Calculated properties

r²SCAN+rVV10 gives IrNd6Te5 in C2/m a density of 7.44 g cm⁻³, a decomposition energy (negative if stable) of -57 meV atom⁻¹ and an electronic DOS g(EF) of 0.49 per eV per atom.

r2SCAN gives the (110) TaPa surface in P4/nmm a WF of 3.87 eV.

r²SCAN+rVV10 gives the (102) Al2InSb3 surface in C222 a specific surface energy of 0.68 J/m^2.

r²SCAN, against HSE06's band edges predicts that Cu in an interstitial position in ZrHfSr2O6 in P21/c has a donor CTL below the CB minimum of 0.72 eV, an EA − EV of 4.83 eV and a deepest defect energy level (above the VBM or below the CBM, whichever is closer) of 2.19 eV.

r²SCAN+U predicts that MoO3 in Pna21 has a compression modulus of 38 GPa.

r2SCAN gives MgCaSrTeO6 in Pc a theoretical smallest valence-to-conduction band separation at the same k-point of 3.85 eV.

r2SCAN gives Au2Cu2O3 in I41/amd a magnetization M of 0.00 μB/atom.

r2SCAN predicts that AlZnPS in Pna21 has a volume of 20.0 Å³/atom.

r²SCAN+DMFT at 600 K with a fixed double counting, paramagnetic gives L21 TiMn2Si (double counting: fixed, kelvin: 600) a paramagnetic DMFT band gap of 0.0 eV.

r2SCAN gives interstitial H in Ca6MgCu22 in I4mm (remark: in a cell of 29 atoms) a binding energy Eb of one inserted H atom of 0.84 eV and a change in cell volume induced by one extra hydrogen atom of -3.0 Å^3.

RPBE gives Sc2CO in I41/amd a ΔE_H (RPBE) of -0.63 eV and a ΔE_O (RPBE) of -0.56 eV.

r²SCAN+rVV10 predicts that In2MgSe2S2 in Imma has a volume of 23.7 Å³/atom.